According to transition-state theory on optB88-vdW//r2SCAN+rVV10, bis(cyclopentadienyl)ruthenium adsorbed on a full inhibitor layer of bis(dimethylamino)dimethylsilane (bound by SiMe2(NMe2)2 → SiC4H12N* + C2H6N*; 1.1 per nm²), less one molecule per cell, on clean (100)-oriented TiN surface (1.78 nm² periodic slab model) (remark: not checked against measurements; with estimated vibrations) has a k_B T² d ln k_des/dT for molecular desorption at 250 °C of 0.77 eV, a log10 k_des (k_des in s⁻¹) for desorption of the intact molecule at 150 °C of 7.1, a log10 k_des (k_des in s⁻¹) for desorption of the intact molecule at 250 °C of 8.9 and a log10 k_des (k_des in s⁻¹) for desorption of the intact molecule at 350 °C of 10.0.
According to transition-state theory on r2SCAN+rVV10, HfI4 adsorbed on a full inhibitor layer of butanethiol (bound by BuSH → C4H9* + S* + ½ H2; 2.7 per nm²), less one molecule per cell, on W (110), bare (1.48 nm² periodic slab model) (remark: not checked against measurements; with estimated vibrations) has a k_B T² d ln k_des/dT for molecular desorption at 250 °C of 3.51 eV, a log10 of the prefactor of molecular desorption in s⁻¹ at 250 °C of 18.8, a log10 k_des (k_des in s⁻¹) for desorption of the intact molecule at 150 °C of -23.0, a log10 k_des (k_des in s⁻¹) for desorption of the intact molecule at 250 °C of -15.0 and a log10 k_des (k_des in s⁻¹) for desorption of the intact molecule at 350 °C of -9.6.
At the transition-state theory on HSE06-D3(BJ)//r2SCAN+rVV10 level, RuO4 adsorbed on a full inhibitor layer of butyltrihydroxysilane (bound by Si(nBu)(OH)3 + NH2* → SiC4H11O3* + NH3; 3.4 per nm²) on amorphous Si3N4 with 4.3 NH2 and 4.3 NH per nm² (1.16 nm² cell) (remark: not checked against measurements; one patch of a glass that a learned potential made; the slab has a lower form; with estimated vibrations) shows a k_B T² d ln k_des/dT for molecular desorption at 250 °C of 0.29 eV, a log10 k_des (k_des in s⁻¹) for desorption of the intact molecule at 150 °C of 11.9, a log10 k_des (k_des in s⁻¹) for desorption of the intact molecule at 250 °C of 12.6 and a log10 k_des (k_des in s⁻¹) for desorption of the intact molecule at 350 °C of 13.0.
According to transition-state theory on optB88-vdW//r2SCAN+rVV10, bis(cyclopentadienyl)dihydridomolybdenum adsorbed on amorphous SiO2 surface with an OH density of 4.1 nm⁻² (1.45 nm² periodic slab model) (remark: not checked against measurements; one patch of a glass that a learned potential made; the slab has a lower form) has a k_B T² d ln k_des/dT for molecular desorption at 250 °C of 1.29 eV, a log10 k_des (k_des in s⁻¹) for desorption of the intact molecule at 150 °C of 1.9, a log10 k_des (k_des in s⁻¹) for desorption of the intact molecule at 250 °C of 4.9, a log10 k_des (k_des in s⁻¹) for desorption of the intact molecule at 350 °C of 6.9 and a log10 k_des (k_des in s⁻¹) for desorption of the intact molecule at 450 °C of 8.3.
At the transition-state theory on rev-vdW-DF2//r2SCAN+rVV10 level, bis(cyclopentadienyl)ruthenium adsorbed on monoclinic HfO2(-111) chlorinated to 2.3 Cl/nm² at terminal sites and 6.9 Cl/nm² at bridging sites (1.31 nm² periodic slab model) (remark: not checked against measurements; includes the strain of a crowded layer) shows a k_B T² d ln k_des/dT for molecular desorption at 250 °C of 0.34 eV, a log10 k_des (k_des in s⁻¹) for desorption of the intact molecule at 150 °C of 12.0 and a log10 k_des (k_des in s⁻¹) for desorption of the intact molecule at 250 °C of 12.8.
According to transition-state theory on r2SCAN+rVV10, MoCl5 adsorbed on a full inhibitor layer of isopropanol (bound by iPrOH + OH* → C3H7O* + H2O; 3.6 per nm²), less one molecule per cell, on amorphous Al2O3 surface with an OH density of 7.2 nm⁻² (1.11 nm² periodic slab model) (remark: not checked against measurements; one patch of a glass that a learned potential made; the slab has a lower form; with estimated vibrations) has a k_B T² d ln k_des/dT for molecular desorption at 400 °C of 0.89 eV, a log10 of the prefactor of molecular desorption in s⁻¹ at 400 °C of 19.2, a log10 k_des (k_des in s⁻¹) for desorption of the intact molecule at 250 °C of 10.7 and a log10 k_des (k_des in s⁻¹) for desorption of the intact molecule at 400 °C of 12.6.
According to transition-state theory on optB88-vdW//r2SCAN+rVV10, tetrakis(dimethylamido)hafnium adsorbed on a full inhibitor layer of HCOOH (bound by HCOOH → CHO2* + ½ H2; 6.7 per nm²), less one molecule per cell, on Cu (111), bare (1.48 nm² periodic slab model) (remark: not checked against measurements; the inhibitors move aside, over an unknown barrier; with estimated vibrations) has a k_B T² d ln k_des/dT for molecular desorption at 250 °C of 1.67 eV, a log10 k_des (k_des in s⁻¹) for desorption of the intact molecule at 150 °C of 2.4, a log10 k_des (k_des in s⁻¹) for desorption of the intact molecule at 250 °C of 6.2 and a log10 k_des (k_des in s⁻¹) for desorption of the intact molecule at 350 °C of 8.8.
According to transition-state theory on rev-vdW-DF2//r2SCAN+rVV10, tetrakis(ethylmethylamido)hafnium adsorbed on a full inhibitor layer of trimethoxy(propyl)silane (bound by Si(nPr)(OMe)3 → SiC6H15O3* + ½ H2; 1.9 per nm²), less one molecule per cell, on Ru (0001), bare (1.57 nm² periodic slab model) (remark: not checked against measurements; the inhibitors move aside, over an unknown barrier; with estimated vibrations) has a k_B T² d ln k_des/dT for molecular desorption at 250 °C of 1.68 eV, a log10 k_des (k_des in s⁻¹) for desorption of the intact molecule at 150 °C of 3.8, a log10 k_des (k_des in s⁻¹) for desorption of the intact molecule at 250 °C of 7.6 and a log10 k_des (k_des in s⁻¹) for desorption of the intact molecule at 350 °C of 10.2.
At the transition-state theory on r2SCAN+rVV10 level, MoOF4 adsorbed on a full inhibitor layer of butanethiol (bound by BuSH → C4H9S* + ½ H2; 5.9 per nm²), less one molecule per cell, on bare Mo(110) (1.54 nm² cell) (remark: not checked against measurements; it binds more strongly between the inhibitors; the adsorbed precursor is ionized, so this holds only at about one per cell; with estimated vibrations) shows a k_B T² d ln k_des/dT for molecular desorption at 400 °C of 1.54 eV, a log10 of the prefactor of molecular desorption in s⁻¹ at 400 °C of 15.9, a log10 k_des (k_des in s⁻¹) for desorption of the intact molecule at 250 °C of 1.1, a log10 k_des (k_des in s⁻¹) for desorption of the intact molecule at 400 °C of 4.4 and a log10 k_des (k_des in s⁻¹) for desorption of the intact molecule at 550 °C of 6.5.